r²SCAN+rVV10 gives As1 Bi3 S3 Te3 in R3m, rhombohedral a formation enthalpy of -0.26 eV atom⁻¹. r²SCAN gives intermetallic Fe2IrPd in P4/mmm, tetragonal a formation enthalpy of -0.16 eV atom⁻¹. r²SCAN gives Hf2NiIr3Si4 (hafnium nickel iridium silicide) in P-4m2, tetragonal a formation enthalpy of -0.87 eV atom⁻¹. r²SCAN gives Ca2Pt2Si3 (calcium platinum silicide) in Cmcm, orthorhombic a formation enthalpy of -0.85 eV atom⁻¹. r²SCAN predicts that TlHg2PdF8 (thallium mercury palladium fluoride) in P-1, triclinic has a formation enthalpy of -1.60 eV atom⁻¹. r²SCAN+U gives RbAgCeBr5 (rubidium silver cerium bromide) in C2/c, monoclinic a formation enthalpy of -1.72 eV atom⁻¹. r²SCAN+rVV10 gives As1 Ba4 Cl2 Sb1 in P2/m, monoclinic a formation enthalpy of -1.97 eV atom⁻¹. r²SCAN gives Tb2Rh3Ge5 (terbium rhodium germanide) in Ibam, orthorhombic a formation enthalpy of -0.85 eV atom⁻¹.